Simulation summary

According to DFT-r2SCAN, BaYPt2 in P4/mmm has a formation energy of -1.07 eV/atom.
According to DFT-r2SCAN, MgZnS2 in Pmn2_1, no. 31 has a formation energy of -1.32 eV/atom.
At the r2SCAN+D3(BJ)-ATM level, the Cl_S defect (site 1 of 5) in Sn3PtS5Se3 in Pm, no. 6 (1 in 10) shows a calculated widest gap near the Fermi level of 0.891 eV and a calculated gap between filled and empty levels of 0.000 eV.
At the DFT-r2SCAN level, the (110) facet of FeNiZn2 in P4/mmm, no. 123 (3.7 Å film) shows a net magnetic moment of 0.64 μB/atom.
At the MACE-MPA-0 (machine-learned potential) level, Hf2Ta3Nb2C7 in I4mm shows a bulk modulus of 332 GPa.
At the DFT-PBEsol level, the (11-20) facet of LaMnSbO6 in P312, no. 149 (7.7 Å film) shows a largest spin moment on one atom of 2.488 μB.
According to SevenNet-l3i5 (machine-learned potential), the (11-20) facet of CoPt2Ni4 in R3m, no. 160 (3.9 Å film) has a surface energy of 2.09 J/m2.
At the DFT-PBEsol level, the Hg_Ga defect (next to 4 As) in Ga3Al3P4As2 in P-4m2, no. 115 (1 in 12) (remark: doubtful) shows a net spin moment of the cell of 0.322 μB and a largest spin moment on one atom of 0.037 μB.
According to DFT-PBEsol, the (001) surface of AgFeO2 in C2/c (9.9 Å film) has a surface energy of 0.52 J/m2.
At the rev-vdW-DF2 level, the (110) surface of Mg3Au4Zn in P4/mmm (6.9 Å film) (remark: doubtful: it includes the strain energy of another functional's geometry) shows a surface energy of 0.99 J/m2.
According to DFT-r2SCAN, the Ga_Co defect (next to 4 Co, 6 Fe and 4 Ni) in Fe3Co3Ni in P1, no. 1 (1 in 12) has a density of states within about 0.4 eV of the Fermi level of 0.602 states/eV per atom, a spin polarisation near the Fermi level of -54.35 %, a net spin moment of the cell of 55.32 μB and a largest spin moment on one atom of 2.835 μB.
According to HISS+SOC, the (100) facet of ZrAu3 in Pmmn, no. 59 (12.0 Å film) has a calculated band gap of 0.00 eV.
According to PBEsol+DMFT, the (100) facet of YNiP2 in I-4m2, no. 119 (3.8 Å film) has a largest lasting moment of a d shell in the paramagnet of 0.076 μB, a largest instantaneous moment of a d shell of 0.978 μB and a mass enhancement of the quasiparticles of 1.198.
At the DFT-HSE06 level, O substituting for F in PtAgF6 in P-31c (2.78% O) shows a density of states within about 0.4 eV of the Fermi level of 0.307 states/eV per atom.
According to DFT-PBEsol, Ni2Cu13 in P-1 has a formation energy of 0.00 eV/atom.
According to DFT-HSE06, the Co_Cr defect (4-fold site) in CuCr5Se8 in I-4m2, no. 119 (1 in 10) has a substitution energy of -0.09 eV.
According to DFT-r2SCAN, Zr2PdNi3In2 in P-4m2, no. 115 has a density of states within about 0.4 eV of the Fermi level of 0.674 states/eV per atom.
At the DFT-PBEsol level, Ta4NbSe4 in I4/m shows a volume of 18.1 Å³/atom.
According to optPBE-vdW, the neutral Ru_Ta defect in TaRuSi in Pnma, no. 62 (24-atom cell, from the pure elements) (remark: doubtful: it includes the strain energy of another functional's geometry) has a formation energy of 0.59 eV.
At the AM05 level, the (110) surface of La2Fe2P2N in C2/m (3.5 Å film) (remark: doubtful: it includes the strain energy of another functional's geometry) shows a surface energy of 1.49 J/m2.
According to DFT-PBEsol, the Fe_Co defect in NbVCo2 in P4/mmm, no. 123 (1 in 16) (remark: doubtful) has a lattice constant a of 2.775 Å, a lattice constant c of 6.511 Å, a mean distance from the doped site to its 4 nearest neighbours of 2.347 Å and a change in volume per atom of -0.032 %.
At the DFT-PBEsol level, Sn2Ni4SeS5 in Cm shows a bulk modulus of 70 GPa.
According to rVV10, Ru4SeCl9Br2 in P1, no. 1 (middle pair) has a density of states within about 0.4 eV of the Fermi level of 0.714 states/eV per atom.
According to DFT-HSE06, the (11-20) surface of Pt2NiSi4 in R-3m (7.5 Å film) (remark: doubtful: it includes the strain energy of another functional's geometry) has a surface energy of 1.36 J/m2.